| Crystal | Symmetry | System | Theory | ΘD (elastic) [K] | experiment |
|---|---|---|---|---|---|
| monoclinic ordered AlP0.25As0.25Sb0.5 | Pm, #6 | - | PET-OMat-S (machine-learned potential) | 346.0 | - |
| Cd2HgZnS4 | P3m1 | - | GGA-PBE | 216.9 | - |
| trigonal Ga3P2As | P3m1, #156 | - | GGA-PBE | 387.5 | - |
| Ni | - | - | GGA-PBE | 484.8 | Debye temperature 472 K (fcc, 0 K, from elastic constants) |
| monoclinic Si9C | Cm, #8 | - | PET-OMAD-S (machine-learned potential) | 620.6 | - |
| orthorhombic FeS2 | Pnnm, #58 | cell parameters taken from FeSe2 | r2SCAN meta-GGA | 539.1 | unstrained FeS2 (Pa-3): Debye temperature 637 K (calorimetric, from liquid-helium-range heat capacity) |
| trigonal ordered ZnSe0.5Te0.5 | P3m1, #156 | - | PBEsol+U | 242.6 | - |
| tetragonal TaMoC2 | P4/mmm, #123 | cell parameters taken from TaNbC2 | GGA-PBEsol | 609.4 | - |